r2SCAN meta-GGA gives monoclinic Ag5PSe6 [C2/m] a plasma frequency of 2.69 eV, a Fermi-surface rms average of v_F of 3.68 ×10⁵ m/s, a ρ·λ of 26.5 ×10⁻¹⁶ Ω m², a ħω_p,min of 2.36 eV, a highest plasma frequency ω_p in any direction of 3.01 eV and an electrical resistivity times electron mean free path (ρ·λ) for transport along the best axis of 21.5 ×10⁻¹⁶ Ω m².
r2SCAN meta-GGA gives orthorhombic Ti3PtC [Cmcm] a plasma frequency of 2.93 eV, a Fermi-surface rms average of v_F of 3.09 ×10⁵ m/s, a ρ·λ of 19.2 ×10⁻¹⁶ Ω m², a ħω_p,min of 1.76 eV, a highest plasma frequency ω_p in any direction of 4.09 eV and an electrical resistivity times electron mean free path (ρ·λ) for transport along the best axis of 10.8 ×10⁻¹⁶ Ω m².
r2SCAN+U predicts that rhombohedral AgMn3(BO3)4 [R32] has a plasma frequency of 0.99 eV, a Fermi-surface rms average of v_F of 1.89 ×10⁵ m/s, a ρ·λ of 98.5 ×10⁻¹⁶ Ω m², a ħω_p,min of 0.83 eV, a highest plasma frequency ω_p in any direction of 1.25 eV and an electrical resistivity times electron mean free path (ρ·λ) for transport along the best axis of 60.9 ×10⁻¹⁶ Ω m².
r2SCAN meta-GGA gives tetragonal Ta4Ru5Ge [P4/mmm] a plasma frequency of 4.61 eV, a Fermi-surface rms average of v_F of 4.26 ×10⁵ m/s, a ρ·λ of 11.2 ×10⁻¹⁶ Ω m², a ħω_p,min of 2.53 eV, a highest plasma frequency ω_p in any direction of 5.35 eV and an electrical resistivity times electron mean free path (ρ·λ) for transport along the best axis of 8.58 ×10⁻¹⁶ Ω m².
r2SCAN meta-GGA gives tetragonal BaZnP2 [I4/mmm] a plasma frequency of 3.59 eV, a Fermi-surface rms average of v_F of 9.21 ×10⁵ m/s, a ρ·λ of 45.0 ×10⁻¹⁶ Ω m², a ħω_p,min of 0.20 eV, a highest plasma frequency ω_p in any direction of 4.40 eV and an electrical resistivity times electron mean free path (ρ·λ) for transport along the best axis of 30.3 ×10⁻¹⁶ Ω m².
r2SCAN meta-GGA gives tetragonal TaV2Mn3 [P4/mmm] a plasma frequency of 2.47 eV, a Fermi-surface rms average of v_F of 2.87 ×10⁵ m/s, a ρ·λ of 24.5 ×10⁻¹⁶ Ω m², a ħω_p,min of 1.26 eV, a highest plasma frequency ω_p in any direction of 2.89 eV and an electrical resistivity times electron mean free path (ρ·λ) for transport along the best axis of 18.0 ×10⁻¹⁶ Ω m².
r2SCAN meta-GGA predicts that monoclinic W2CoPt8 [C2/m] has a plasma frequency of 3.36 eV, a Fermi-surface rms average of v_F of 2.98 ×10⁵ m/s, a ρ·λ of 14.2 ×10⁻¹⁶ Ω m², a ħω_p,min of 2.84 eV, a highest plasma frequency ω_p in any direction of 3.81 eV and an electrical resistivity times electron mean free path (ρ·λ) for transport along the best axis of 11.3 ×10⁻¹⁶ Ω m².
r2SCAN+rVV10 gives RbNa2Te4 [C2/c] a plasma frequency of 3.82 eV, a Fermi-surface rms average of v_F of 7.51 ×10⁵ m/s, a ρ·λ of 29.0 ×10⁻¹⁶ Ω m², a ħω_p,min of 0.73 eV, a highest plasma frequency ω_p in any direction of 5.08 eV and an electrical resistivity times electron mean free path (ρ·λ) for transport along the best axis of 17.7 ×10⁻¹⁶ Ω m².
r2SCAN meta-GGA gives Ti2V4Al3 [C2/m] a plasma frequency of 2.10 eV, a Fermi-surface rms average of v_F of 1.99 ×10⁵ m/s, a ρ·λ of 24.2 ×10⁻¹⁶ Ω m², a ħω_p,min of 1.17 eV, a highest plasma frequency ω_p in any direction of 2.54 eV and an electrical resistivity times electron mean free path (ρ·λ) for transport along the best axis of 16.6 ×10⁻¹⁶ Ω m².
r2SCAN meta-GGA predicts that monoclinic SrPt3In6 [P2_1/m] has a plasma frequency of 4.03 eV, a Fermi-surface rms average of v_F of 5.94 ×10⁵ m/s, a ρ·λ of 19.1 ×10⁻¹⁶ Ω m², a ħω_p,min of 3.29 eV, a highest plasma frequency ω_p in any direction of 5.12 eV and an electrical resistivity times electron mean free path (ρ·λ) for transport along the best axis of 12.2 ×10⁻¹⁶ Ω m².
r2SCAN meta-GGA gives orthorhombic YMg14Hf [Amm2] a plasma frequency of 4.09 eV, a Fermi-surface rms average of v_F of 5.29 ×10⁵ m/s, a ρ·λ of 17.3 ×10⁻¹⁶ Ω m², a ħω_p,min of 2.73 eV, a highest plasma frequency ω_p in any direction of 4.73 eV and an electrical resistivity times electron mean free path (ρ·λ) for transport along the best axis of 13.4 ×10⁻¹⁶ Ω m².
r2SCAN meta-GGA gives monoclinic Sr2Pt2Zn [C2/c] a plasma frequency of 3.01 eV, a Fermi-surface rms average of v_F of 4.97 ×10⁵ m/s, a ρ·λ of 28.7 ×10⁻¹⁶ Ω m², a ħω_p,min of 2.48 eV, a highest plasma frequency ω_p in any direction of 3.54 eV and an electrical resistivity times electron mean free path (ρ·λ) for transport along the best axis of 21.8 ×10⁻¹⁶ Ω m².
r2SCAN meta-GGA gives Mn5Rh6Ga [Immm] a plasma frequency of 2.54 eV, a Fermi-surface rms average of v_F of 2.72 ×10⁵ m/s, a ρ·λ of 22.3 ×10⁻¹⁶ Ω m², a ħω_p,min of 2.45 eV, a highest plasma frequency ω_p in any direction of 2.71 eV and an electrical resistivity times electron mean free path (ρ·λ) for transport along the best axis of 20.5 ×10⁻¹⁶ Ω m².
r2SCAN+rVV10 gives monoclinic Tl3Cr2UTe6 [C2/m] a plasma frequency of 1.10 eV, a Fermi-surface rms average of v_F of 2.35 ×10⁵ m/s, a ρ·λ of 105 ×10⁻¹⁶ Ω m², a ħω_p,min of 1.02 eV, a highest plasma frequency ω_p in any direction of 1.22 eV and an electrical resistivity times electron mean free path (ρ·λ) for transport along the best axis of 85.9 ×10⁻¹⁶ Ω m².
r2SCAN meta-GGA predicts that monoclinic Y4Nb2In3C3 [C2/c] has a plasma frequency of 2.37 eV, a Fermi-surface rms average of v_F of 3.31 ×10⁵ m/s, a ρ·λ of 30.6 ×10⁻¹⁶ Ω m², a ħω_p,min of 1.30 eV, a highest plasma frequency ω_p in any direction of 2.79 eV and an electrical resistivity times electron mean free path (ρ·λ) for transport along the best axis of 22.5 ×10⁻¹⁶ Ω m².
r2SCAN+rVV10 gives monoclinic TmScIn2Te4 [P2/m] a plasma frequency of 0.78 eV, a Fermi-surface rms average of v_F of 2.89 ×10⁵ m/s, a ρ·λ of 321 ×10⁻¹⁶ Ω m², a ħω_p,min of 0.76 eV, a highest plasma frequency ω_p in any direction of 0.80 eV and an electrical resistivity times electron mean free path (ρ·λ) for transport along the best axis of 271 ×10⁻¹⁶ Ω m².
r2SCAN meta-GGA gives Y3Ni8Pd [R3m] a plasma frequency of 2.42 eV, a Fermi-surface rms average of v_F of 1.91 ×10⁵ m/s, a ρ·λ of 18.6 ×10⁻¹⁶ Ω m², a ħω_p,min of 2.29 eV, a highest plasma frequency ω_p in any direction of 2.48 eV and an electrical resistivity times electron mean free path (ρ·λ) for transport along the best axis of 18.0 ×10⁻¹⁶ Ω m².
r2SCAN meta-GGA predicts that tetragonal Ta4BP [P4/mcc] has a plasma frequency of 3.64 eV, a Fermi-surface rms average of v_F of 4.93 ×10⁵ m/s, a ρ·λ of 19.7 ×10⁻¹⁶ Ω m², a ħω_p,min of 3.24 eV, a highest plasma frequency ω_p in any direction of 4.32 eV and an electrical resistivity times electron mean free path (ρ·λ) for transport along the best axis of 15.6 ×10⁻¹⁶ Ω m².
r2SCAN meta-GGA predicts that hexagonal Ta2Ni3Al [P6_3/mmc] has a plasma frequency of 3.32 eV, a Fermi-surface rms average of v_F of 2.34 ×10⁵ m/s, a ρ·λ of 12.2 ×10⁻¹⁶ Ω m², a ħω_p,min of 3.07 eV, a highest plasma frequency ω_p in any direction of 3.78 eV and an electrical resistivity times electron mean free path (ρ·λ) for transport along the best axis of 10.2 ×10⁻¹⁶ Ω m².
r2SCAN meta-GGA predicts that rhombohedral La2Ag5Zn12 [R-3m] has a plasma frequency of 4.15 eV, a Fermi-surface rms average of v_F of 5.63 ×10⁵ m/s, a ρ·λ of 17.0 ×10⁻¹⁶ Ω m², a ħω_p,min of 4.02 eV, a highest plasma frequency ω_p in any direction of 4.41 eV and an electrical resistivity times electron mean free path (ρ·λ) for transport along the best axis of 15.0 ×10⁻¹⁶ Ω m².
r2SCAN meta-GGA gives hexagonal LaRhZn [P-62m] a plasma frequency of 3.42 eV, a Fermi-surface rms average of v_F of 4.56 ×10⁵ m/s, a ρ·λ of 20.7 ×10⁻¹⁶ Ω m², a ħω_p,min of 3.29 eV, a highest plasma frequency ω_p in any direction of 3.68 eV and an electrical resistivity times electron mean free path (ρ·λ) for transport along the best axis of 18.9 ×10⁻¹⁶ Ω m².
r2SCAN meta-GGA gives monoclinic Sr4Ir2Zn3 [C2/m] a plasma frequency of 2.67 eV, a Fermi-surface rms average of v_F of 3.77 ×10⁵ m/s, a ρ·λ of 28.0 ×10⁻¹⁶ Ω m², a ħω_p,min of 2.22 eV, a highest plasma frequency ω_p in any direction of 3.00 eV and an electrical resistivity times electron mean free path (ρ·λ) for transport along the best axis of 23.6 ×10⁻¹⁶ Ω m².
r2SCAN meta-GGA predicts that cubic CeCd3 [Fm-3m] has a plasma frequency of 4.43 eV, a Fermi-surface rms average of v_F of 6.30 ×10⁵ m/s and a ρ·λ of 16.2 ×10⁻¹⁶ Ω m².
r2SCAN meta-GGA predicts that Ca3Ga3Al [C2/m] has a plasma frequency of 2.74 eV, a Fermi-surface rms average of v_F of 3.80 ×10⁵ m/s, a ρ·λ of 26.3 ×10⁻¹⁶ Ω m², a ħω_p,min of 2.12 eV, a highest plasma frequency ω_p in any direction of 3.50 eV and an electrical resistivity times electron mean free path (ρ·λ) for transport along the best axis of 17.1 ×10⁻¹⁶ Ω m².